formula	symmetry	theory	result	experiment
Ge2Sb2Te5	P3m1	r2SCAN+rVV10	density 6.31 g/cm^3; signed distance to the hull of all other phases (positive above) 9 meV per atom; cohesive energy (E_coh) 3.00 eV atom⁻¹; density of states at the Fermi energy 0.00 per eV per atom	Ge2Sb2Te5 (phase not stated): density 6.15 g/cm³ (approximate)
MnFeBeSi	I-4m2	r²SCAN	density 6.04 g/cm^3; cohesive energy (E_coh) 4.27 eV atom⁻¹; density of states at the Fermi energy 0.45 per eV per atom	-
GdCu4In	F-43m	r²SCAN	density 9.34 g/cm^3; signed distance to the hull of all other phases (positive above) -18 meV per atom; cohesive energy (E_coh) 3.94 eV atom⁻¹; density of states at the Fermi energy 0.03 per eV per atom	-
FePS4	P21/m	r2SCAN+rVV10	density 2.93 g/cm^3; signed distance to the hull of all other phases (positive above) 48 meV per atom; cohesive energy (E_coh) 3.81 eV atom⁻¹	-
Sr2CuIrO6	I4/m	GGA-PBEsol	density 7.24 g/cm^3; density of states at the Fermi energy 0.41 per eV per atom	-
Tl2PbF6	P-3m1	r2SCAN+rVV10	density 8.05 g/cm^3; cohesive energy (E_coh) 3.59 eV atom⁻¹	-
Y2Fe2Co15	R-3m	r²SCAN	density 8.07 g/cm^3; signed distance to the hull of all other phases (positive above) 18 meV per atom; cohesive energy (E_coh) 4.75 eV atom⁻¹; density of states at the Fermi energy 0.66 per eV per atom	-
Ba2TaIrSe6	Pnnm	GGA-PBEsol	density 7.45 g/cm^3	-
Ra2CaCl6	Fm-3m	r2SCAN+rVV10	density 4.65 g/cm^3; signed distance to the hull of all other phases (positive above) 112 meV per atom; cohesive energy (E_coh) 4.30 eV atom⁻¹	-
LaCo4	I4/mmm	r²SCAN	density 7.79 g/cm^3; cohesive energy (E_coh) 4.51 eV atom⁻¹; density of states at the Fermi energy 0.671 per eV per atom	-
ReOs6	P63/m	r²SCAN	density 22.35 g/cm^3; signed distance to the hull of all other phases (positive above) 5 meV per atom; cohesive energy (E_coh) 8.08 eV atom⁻¹; density of states at the Fermi energy 0.55 per eV per atom	-
K2BaCr2O8	R-3m	r²SCAN	density 3.68 g/cm^3; signed distance to the hull of all other phases (positive above) -18 meV per atom; cohesive energy (E_coh) 4.94 eV atom⁻¹	density 3.63 g/cm³
MgV2O4	P21/c	PBE+U	density 4.22 g/cm^3	MgV2O4 (magnesiocoulsonite, Fd-3m): density 4.31 g/cm³
CuMn2F6	C2	r²SCAN	density 4.33 g/cm^3; signed distance to the hull of all other phases (positive above) 21 meV per atom; cohesive energy (E_coh) 4.26 eV atom⁻¹	-
NpCu2Si2	I4/mmm	r²SCAN	density 8.78 g/cm^3; signed distance to the hull of all other phases (positive above) -142 meV per atom; cohesive energy (E_coh) 4.81 eV atom⁻¹; density of states at the Fermi energy 0.35 per eV per atom	-
Rb3Sc2CrO6	C2/m	GGA-PBEsol	density 4.97 g/cm^3	-